First-principles data

Within r²SCAN, the (20-23) facet of Ru2B3 in P6_3/mmc, No. 194 is found to have a surface formation energy of 3.0 J m-2.
Within r2SCAN+U, ZnMnTi2O6 in R3, No. 146 is found to have a largest local moment of 4.13 μB, a net magnetization of 0.00 T and an energy advantage of parallel spin alignment over the best alternative arrangement of -6 meV per magnetic atom.
Within r²SCAN, the (100) facet of Co2FePb in Fm-3m, No. 225 is found to have an electron work function of 4.0 eV.
Within r²SCAN, Fe3Co in P4/mmm, No. 123 is found to have a surface energy of the most stable facet and termination of 2.63 J m-2 and a Φ (lowest-energy face, lowest-energy termination) of 4.86 eV.